Calculated properties

Ag$_7$Mg$_2$Zn$_2$ (Imm2)
functional: r²SCAN
hyperbolic bandwidth: 0.00 eV
⟨ε$_2$^inter⟩ (800–2500 nm): 47

Ge$_4$PdPt$_3$Sr$_2$ (P-4m2)
functional: r²SCAN
hyperbolic bandwidth: 0.00 eV
⟨ε$_2$^inter⟩ (800–2500 nm): 39

Y3MgAgAu2Ga2 (Amm2)
functional: r²SCAN
hyperbolic bandwidth: 0.00 eV
⟨ε$_2$^inter⟩ (800–2500 nm): 33

Pd$_2$ScY$_2$ (P4/mbm)
functional: r²SCAN
hyperbolic bandwidth: 0.00 eV
⟨ε$_2$^inter⟩ (800–2500 nm): 41

PtS$_4$Se$_3$Y$_8$ (R-3m)
functional: r²SCAN
hyperbolic bandwidth: 0.00 eV
⟨ε$_2$^inter⟩ (800–2500 nm): 29

ordered Ba$_{0.2}$Ca$_{0.8}$Ag (P4/mmm)
functional: r²SCAN
hyperbolic bandwidth: 0.00 eV
⟨ε$_2$^inter⟩ (800–2500 nm): 13

Bi$_3$Ca (Cmcm)
functional: r2SCAN+rVV10
hyperbolic bandwidth: 0.00 eV
⟨ε$_2$^inter⟩ (800–2500 nm): 48

SrZn2Ga6 (P4/mmm)
functional: r²SCAN
hyperbolic bandwidth: 0.27 eV
⟨ε$_2$^inter⟩ (800–2500 nm): 46

Cu$_3$GaLa$_2$Zn$_4$ (P-4m2)
functional: r²SCAN
hyperbolic bandwidth: 0.00 eV
⟨ε$_2$^inter⟩ (800–2500 nm): 49

As$_4$HfLa$_2$Sc (P2/m)
functional: r²SCAN
hyperbolic bandwidth: 0.00 eV
⟨ε$_2$^inter⟩ (800–2500 nm): 3.1

Al$_2$SeTh$_2$ (R-3m)
functional: r2SCAN+rVV10
hyperbolic bandwidth: 0.00 eV
⟨ε$_2$^inter⟩ (800–2500 nm): 29

AuPrSn (P6$_3$/mmc)
functional: r²SCAN
hyperbolic bandwidth: 0.00 eV
⟨ε$_2$^inter⟩ (800–2500 nm): 34

Ge$_4$HfSc (Amm2)
functional: r²SCAN
hyperbolic bandwidth: 0.00 eV
⟨ε$_2$^inter⟩ (800–2500 nm): 37

LaO (P6$_3$/m)
functional: r2SCAN+rVV10
hyperbolic bandwidth: 0.00 eV
⟨ε$_2$^inter⟩ (800–2500 nm): 11

CrNi$_9$V$_2$ (P4/mmm)
functional: r²SCAN
hyperbolic bandwidth: 0.00 eV
⟨ε$_2$^inter⟩ (800–2500 nm): 59

Au$_2$Si$_2$Sr (P4/nmm)
functional: r²SCAN
hyperbolic bandwidth: 0.00 eV
⟨ε$_2$^inter⟩ (800–2500 nm): 25

Cu$_2$RhZn$_3$ (Cmmm)
functional: r²SCAN
hyperbolic bandwidth: 0.00 eV
⟨ε$_2$^inter⟩ (800–2500 nm): 39

MgSc$_2$Zn$_8$ (Immm)
functional: r²SCAN
hyperbolic bandwidth: 0.00 eV
⟨ε$_2$^inter⟩ (800–2500 nm): 52

Sc4NiPt5 (C2/m)
functional: r²SCAN
hyperbolic bandwidth: 0.00 eV
⟨ε$_2$^inter⟩ (800–2500 nm): 39

IrNb$_6$Ti$_{12}$ (R-3)
functional: r²SCAN
hyperbolic bandwidth: 0.00 eV
⟨ε$_2$^inter⟩ (800–2500 nm): 63

AsBaBi (P2$_1$/m)
functional: r2SCAN+rVV10
hyperbolic bandwidth: 1.01 eV
⟨ε$_2$^inter⟩ (800–2500 nm): 27

Ba3Pt2Zn2 (Immm)
functional: r²SCAN
hyperbolic bandwidth: 0.00 eV
⟨ε$_2$^inter⟩ (800–2500 nm): 26

Ba$_2$InMg$_6$ (C2/m)
functional: r²SCAN
hyperbolic bandwidth: 0.00 eV
⟨ε$_2$^inter⟩ (800–2500 nm): 44

Au$_2$Ca$_3$Sn$_4$ (C2/m)
functional: r²SCAN
hyperbolic bandwidth: 0.00 eV
⟨ε$_2$^inter⟩ (800–2500 nm): 27

ScNbPd14 (P4/mmm)
functional: r²SCAN
hyperbolic bandwidth: 0.00 eV
⟨ε$_2$^inter⟩ (800–2500 nm): 44

Pd4ZnAl3 (R-3m)
functional: r²SCAN
hyperbolic bandwidth: 0.00 eV
⟨ε$_2$^inter⟩ (800–2500 nm): 4.2

Al$_8$La$_3$Sc (P3m1)
functional: r²SCAN
hyperbolic bandwidth: 0.00 eV
⟨ε$_2$^inter⟩ (800–2500 nm): 45

Ca$_2$Mg$_2$Pd$_{15}$ (R-3m)
functional: r²SCAN
hyperbolic bandwidth: 0.00 eV
⟨ε$_2$^inter⟩ (800–2500 nm): 44

Mg6PdIn5 (Cmmm)
functional: r²SCAN
hyperbolic bandwidth: 0.00 eV
⟨ε$_2$^inter⟩ (800–2500 nm): 40

Cu$_2$NiSc$_3$ (Cmmm)
functional: r²SCAN
hyperbolic bandwidth: 0.00 eV
⟨ε$_2$^inter⟩ (800–2500 nm): 22

Cu$_2$Zn (I4$_1$/amd)
functional: r²SCAN
hyperbolic bandwidth: 0.00 eV
⟨ε$_2$^inter⟩ (800–2500 nm): 11

Ag$_6$AlY$_2$ (P-3m1)
functional: r²SCAN
hyperbolic bandwidth: 0.00 eV
⟨ε$_2$^inter⟩ (800–2500 nm): 54